Within r2SCAN+rVV10, ZrHfN2 (space group P-6m2) is found to have a mean atomic volume of 12 Å^3/atom.